Simulation summary

| compound | space group | case | method | result |
|---|---|---|---|---|
| orthorhombic PtRh2Ni3Al6 | Pmm2, no. 25 | +1.5% equibiaxial strain in (100) | DFT (PBEsol) | distance from rhodium to the furthest atom in its first coordination sphere 3.095 Å; strain perpendicular to the (100) plane -1.633 % |
| orthorhombic Fe2RhCo | Cmcm, no. 63 | -1.5% equibiaxial strain in (001) | DFT (PBE) | distance from rhodium to the furthest atom in its first coordination sphere 2.910 Å; strain perpendicular to the (001) plane 1.242 % |
| RhBi2 | P21/c | -1.5% biaxial strain in the (001) plane | r2SCAN meta-GGA | distance from rhodium to the furthest atom in its first coordination sphere 2.792 Å; strain perpendicular to the (001) plane 1.293 % |